First-principles data

shorted thin-film capacitor of wurtzite-structured Al0.67Sc0.33N(0001) with Ti-terminated TiN(111) as top and bottom electrodes, 8 cation planes thick, ordered alloy with zigzag chains of the rarer cation, rock-salt TiN strained to fit the film, abrupt single-domain model, polarized from bottom to top, with one N moved from the film's outermost layer into the electrode at the bottom interface, one per 55 Å², neutral cell by PBEsol with a finer k-mesh on r2SCAN+rVV10 geometries (remark: not checked against measurements; the electrode is strained by up to 5.6%) => energy to move that N into the electrode 8.21 eV